Computed values

Calculations on H/ZnO(10-10) (wurtzite, 8.9 H nm⁻² on the clean surface) (in-plane supercell area: 1.34 nm2) with r²SCAN+rVV10 (remark: from a provisional projection) yield a mean H-Zn ICOHP for added hydrogen bonded to 1 Zn of -3.07 eV and a mean ICOBI per H–Zn bond, added H with 1 Zn neighbors of 0.56.